compound  space group  system  functional  E_vac − E_CBM [eV]
Sr2Zn2Sb2O  P63/mmc  (0001) surface, ending in SrO over Zn, from the bulk band edges  r²SCAN  1.08
BaSrMnWO6(1 1 0) slab  #216  top layer 2 O, then BaSrMnWO2, from the bulk band edges  r²SCAN+U  2.82